compound, symmetry, method, result
KTP-type KCrPO4F, -, r²SCAN+U, ⟨V_Bader⟩(K) 19.7 Å³; ⟨V_Bader⟩(Cr) 7.6 Å³; ⟨V_Bader⟩(P) 2.8 Å³; ⟨V_Bader⟩(O) 15.3 Å³; ⟨V_Bader⟩(F) 13.0 Å³
monoclinic C4H12AlLi, "P2_1/c, #14", r²SCAN+rVV10, ⟨V_Bader⟩(Li) 3.4 Å³; ⟨V_Bader⟩(Al) 4.8 Å³; ⟨V_Bader⟩(C) 15.3 Å³; ⟨V_Bader⟩(H) 7.3 Å³